- C16H12MnN8 (space group C2/c, no. 15): r2SCAN+rVV10 (remark: without LO-TO splitting) ω_max(Γ) 3193 cm^-1
- CoAlO3 (space group R-3, no. 148): r2SCAN+U ε_∞ 5.03, ionic permittivity 4.79, refractive index (RI) 2.24, birefringence magnitude 0.038, reflectance in the transparent region below the gap 0.147, electronic polarizability 5.84 Å³ per formula unit
- awaruite (FeNi3): r²SCAN centroid of the Fe-projected phonon DOS 216 cm^-1, centroid of the Ni-projected phonon DOS 211 cm^-1
- CuScTe2 (space group R3m, no. 160): r2SCAN+rVV10 and r2SCAN max. thickness-shear k² 2.5 %, maximum effective transverse piezoelectric coefficient e_31,f 0.51 C/m2, max. energy harvesting FoM 1.3 GPa
- double perovskite NaLa2OsO6, absolute temperature 600 K: r²SCAN κ_lat 1.8 W/mK, κ_L (isotopically pure) 1.8 W/mK, κ_ph with boundary scattering for 100 nm grains 1.5 W/mK, lattice contribution to the thermal diffusivity 0.61 mm²/s, volumetric specific heat at constant volume 2.90 MJ/(m³ K), anharmonic phonon linewidth as a percentage of phonon frequency (weighted by heat capacity) 6.3
- PdPtS2 (space group Pmmm), electrons: r2SCAN + spin-orbit coupling (remark: The undoped crystal's own electrons and holes change the coefficient by 10 μV/K or more up to 10¹⁹ per cm³ at 300 K, up to 10²⁰ at 600 K and up to 10²⁰ at 900 K, and the second set's often at heavier doping and lower temperature too. Those values, of which some even have their sign reversed, hang on the gap, and on giving electrons and holes the same relaxation time. r2SCAN usually makes a gap too narrow. HSE06 gives these bands a gap of 0.96 eV) Seebeck coefficient S at T = 600 K and doping concentration 1e+18 cm⁻³ 21 μV/K, Seebeck coefficient S at T = 600 K and doping concentration 1e+19 cm⁻³ -44 μV/K, Seebeck coefficient S at T = 600 K and doping concentration 1e+20 cm⁻³ -196 μV/K, Seebeck coefficient S at T = 600 K and doping concentration 1e+21 cm⁻³ -71 μV/K
- Mg8ZnN6 (space group P63/mcm), electrons: r2SCAN + spin-orbit coupling Seebeck coefficient S at T = 600 K and doping concentration 1e+18 cm⁻³ -375 μV/K, Seebeck coefficient S at T = 600 K and doping concentration 1e+19 cm⁻³ -189 μV/K, Seebeck coefficient S at T = 600 K and doping concentration 1e+20 cm⁻³ -60 μV/K
- NbMoNi6 (space group Pmm2, no. 25): r²SCAN plasma frequency 3.2 eV, root mean square electron velocity on the Fermi surface 0.26 ×10⁶ m/s, ħω_ln 22 meV, α²F(ω)/ω-weighted RMS phonon energy 24 meV, λ⟨ω²⟩ 140 meV², phonon energy at which the cumulative electron-phonon coupling λ(ω) reaches half its total 22 meV